- Ru(0001), with a quarter layer of O in hcp hollows (2×2), surface Ru atom (bonded to 9 Ru, and to O of the adsorbate; 1.2 Å below the adsorbate-free surface's top heavy atom) beside intact adsorbed EtOH, coverage 0.99 per nm²: r2SCAN on r2SCAN+rVV10 geometries ground-state Bader charge of Ru 0.15 e, final-state Bader charge of Ru, including the core-hole charge -0.14 e
- bare RuAl(110) surface, surface Ru atom (bonded to 6 Al and 4 Ru, and to Br of the adsorbate; 0.1 Å above the adsorbate-free surface's top heavy atom; one of 2 alike) beside reacted HBr (split into Br (on Al and Ru) and H (on Ru)), coverage 1.00 per nm²: r2SCAN on r2SCAN+rVV10 geometries (remark: other products may be lower) ground-state Bader charge of Ru -1.56 e, final-state Bader charge of Ru, including the core-hole charge -1.42 e